1. amorphous SiO<sub>2</sub> surface carrying 4.1 × 10¹⁴ OH/cm², band of the rock of CH3 bonded to O (2 modes per cell) at the reacting site after the step O-H* + SiMe3(OMe) → O-SiMe2(OMe)* + CH4, 1.5 nm² cell: DFT-PBEsol (remark: not checked against measurements; one small patch, and a learned potential made the glass; the product may have lower forms; rough, from few k-points) infrared intensity (per cell, summed over both in-plane directions) 11 km/mol